| formula | symmetry | experiment | method | ΔE_f [eV per atom] |
|---|---|---|---|---|
| MnIrP | P4/nmm | - | r²SCAN | -0.46 |
| Cs₃LiVS₅ | C2/m, monoclinic | - | GGA-PBE | -1.17 |
| Fe₂CrRuO₆ | R3, rhombohedral | - | r²SCAN+U | -1.66 |
| Ruddlesden–Popper Cs₂SnI₂Cl₂ | - | - | HSEsol | -1.47 |
| ThMgCo4 | F-43m | - | r²SCAN | 0.00 |
| Na₂CdS₂ | Ibam, orthorhombic | - | r²SCANh | -1.09 |
| Rb₂Sn₂O₃ | Pmmn, orthorhombic | - | GGA-PBE | -1.41 |
| KReI₆ | P1̄, triclinic | - | r²SCAN+rVV10 | -0.41 |
| SrLa₂H₈ | I4/mmm, tetragonal | - | HSE | -0.63 |
| Ni6BP2 | I4/mmm | - | r²SCAN | -0.41 |
| Rb2HgSe2 | Ibam | - | GGA-PBE | -0.84 |
| alpha-quartz SiO2 | P3221 | formation enthalpy -911 kJ/mol, or -3.15 eV/atom (α-quartz, 298 K) | r²SCAN+U | -3.12 |
| LaSBr | P63mc | - | r²SCAN+D4 | -2.30 |
| Mn₄SnTe₅ | C222₁, orthorhombic | - | r²SCAN+rVV10 | -0.44 |
| SrFeAlO₄ | P6₃, hexagonal | - | r²SCAN+U | -2.68 |
| Pd₂SnSb | P6̄m2, hexagonal | - | r²SCAN | -0.47 |
| K3As | P6/mmm | K3As (P63/mmc): formation enthalpy -186.2 kJ/mol, or -0.4825 eV/atom (298 K) | HSE | -0.31 |
| AgVP₂S₆ | P2/c, monoclinic | - | r²SCAN+rVV10 | -0.53 |
| BaPa₂O₆ | R32, rhombohedral | - | r²SCAN | -3.70 |
| Sr2(CO3)(SO3) | Pm | - | r²SCAN | -2.39 |
| RbVI₃ | P6₃/mmc, hexagonal | - | r²SCAN+rVV10 | -1.19 |
| FeRuO₄ | P2/c, monoclinic | - | r²SCAN | -1.34 |
| Li₃SbS₄ (lithium tetrathioantimonate) | P4̄3n, cubic | - | r²SCAN | -0.92 |
| KCaMoF₅ | Pmmm, orthorhombic | - | HSE | -2.90 |